r²SCAN predicts that an extra O atom in amorphous Ru80P20 (mean over cells) (remark: not checked against measurements; a learned potential made the glass) has a zero-point correction to the activation energy of permeation (from triplet O2 gas) of 0.02 eV.
r²SCAN predicts that one sulfur atom introduced into the amorphous WN structure (average over simulation cells) (remark: not checked against measurements; an unconverged hop may be higher; a learned potential made the glass) has a zero-point correction to the activation energy of permeation (from triplet S2 gas) of 0.03 eV.
r²SCAN predicts that one fluorine atom introduced into the amorphous Ta₇₅Si₂₅ structure (average over simulation cells) (remark: not checked against measurements; a learned potential made the glass) has a zero-point vibrational energy correction to the activation energy of permeation, with respect to F₂ gas of 0.02 eV.
r²SCAN predicts that an extra Cl atom in amorphous Ru37Ta37N26 (mean over cells) (remark: not checked against measurements; an unconverged hop may be higher; leaves out a cell with no converged saddle; a learned potential made the glass) has a zero-point vibrational energy correction to the activation energy of permeation, with respect to Cl₂ gas of 0.03 eV.
r²SCAN gives one helium atom introduced into the amorphous WSi₂ structure (average over simulation cells) (remark: not checked against measurements; a learned potential made the glass) a zero-point correction to the activation energy of permeation (from He gas) of 0.08 eV.